Computed values

Li2O4PTl (I-42m) was studied in GAM, where its total (electronic + ionic) dielectric constant equals 18. Br2ClTl3 (P-3m1) was studied in DFT (PBEsol), where its total (electronic + ionic) dielectric constant equals 19. Within DFT (PBEsol), rock-salt BaO (Fm-3m) (remark: doubtful: two programs disagree under PBEsol) is found to have a total (electronic + ionic) dielectric constant of 112. When it is measured, the static permittivity is 34 (at 248 and 333 K, 600 MHz). C4HgN4S4Zn (I-4) was studied in DFT (PBEsol), where its total (electronic + ionic) dielectric constant equals 5. Rb2ZnO2 (rubidium zinc oxide) (I4/mmm) was studied in DFT (PBEsol), where its total (electronic + ionic) dielectric constant equals 7. ordered GaP0.6As0.4 (Imm2) was studied in DFT (PBEsol) (remark: doubtful), where its total (electronic + ionic) dielectric constant equals 14. Within DFT (r2SCAN), K2NaInI4 (potassium sodium indium iodide) (P2/m) (+1.5% uniaxial strain along [010]) is found to have a total (electronic + ionic) dielectric constant of 9. Within DFT (PBEsol), K4SiGeP4 (I222) (-1% uniaxial strain along [001]) is found to have a total (electronic + ionic) dielectric constant of 11. Sr3Al2MoO9 (strontium aluminum molybdenum oxide) (P-3m1) was studied in DFT (r2SCAN), where its total (electronic + ionic) dielectric constant equals 25. Within DFT (PBEsol), potassium thiogallate (KGaS2) (C2/c) is found to have a total (electronic + ionic) dielectric constant of 8. Cs2Rb4OTe2 (C2/m) was studied in DFT (r2SCAN), where its total (electronic + ionic) dielectric constant equals 10. Ba3OS3SeSi (R3m) was studied in DFT (r2SCAN), where its total (electronic + ionic) dielectric constant equals 13. In2Ga3AlP6 (indium gallium aluminum phosphide) (P3m1) was studied in DFT (PBEsol) (remark: doubtful), where its total (electronic + ionic) dielectric constant equals 12. Within DFT (PBEsol), SrCa2Se3 (strontium calcium selenide) (Immm) is found to have a total (electronic + ionic) dielectric constant of 12. Within DFT (PBEsol), In2AlGaSe6 (P1) (at 6 GPa) (remark: doubtful) is found to have a total (electronic + ionic) dielectric constant of 13. HgMoO4 (C2/c) (+2.4% uniaxial strain along [100], other dimensions held) was studied in DFT (PBEsol), where its total (electronic + ionic) dielectric constant equals 14. rubidium hydrogen sulfide (RbHS) (Cmcm) (+2% biaxial strain in the (001) plane) was studied in r²SCAN+D3(BJ), where its total (electronic + ionic) dielectric constant equals 6. Within DFT (PBEsol), MgCd2HgS4 (magnesium cadmium mercury sulfide) (I-42m) (+1% biaxial strain in the (001) plane, other dimensions held) (remark: doubtful) is found to have a total (electronic + ionic) dielectric constant of 11. barium aluminum niobate (Ba2AlNbO6) (Fm-3m) (-1.2% uniaxial strain along [111]) was studied in DFT (r2SCAN), where its total (electronic + ionic) dielectric constant equals 26. tantalum(V) oxide (Ta2O5) (Fdd2) (on the lattice of V2O5) was studied in DFT (PBEsol), where its total (electronic + ionic) dielectric constant equals 31. In the lab, unstrained Ta2O5 (phase not stated) shows a static permittivity of 25 (298 K, approximate). Ba4SSe3 (R-3m) was studied in DFT (PBEsol), where its total (electronic + ionic) dielectric constant equals 14. Within DFT (PBEsol), Al4O8Si (C2/m) is found to have a total (electronic + ionic) dielectric constant of 9. InScGe2O7 (C2) was studied in DFT (r2SCAN), where its total (electronic + ionic) dielectric constant equals 14. Within DFT (r2SCAN), Zn2Ga3ScO8 (R-3m) is found to have a total (electronic + ionic) dielectric constant of 12.